Simulation summary

Crystal; Symmetry; System; Theory; K0 [GPa]
Sc2Ge2O7; C2/m; at 9 GPa; MACE-MPA-0+D3(BJ) (machine-learned potential); 176
filled β-cristobalite-type CsTaN2; -; -; LDA; 115
V3WCN2; No. 44; -; PET-OMAD-S (machine-learned potential); 286
Cd3MgS2Te2; No. 25; -; GGA-PBEsol; 49
W2MnPd9; No. 123; -; r²SCAN; 202
LaPtGeSi; No. 63; -; PET-OMat-S (machine-learned potential); 102
aluminum tantalate; No. 63; -; r²SCAN; 106
Mn4P3; No. 12; -; GGA-PBEsol; 84
La2VAlO6; No. 123; -; GGA-PBEsol; 206
ZrSnS2Se2; No. 8; -; PET-MAD-S 1.6 (machine-learned potential); 40
Na2Sb2SeS3; R-3m; -; PET-OMAD-S (machine-learned potential); 40
FePdS2; P-6m2; on the lattice of VPdS2; r²SCAN; 91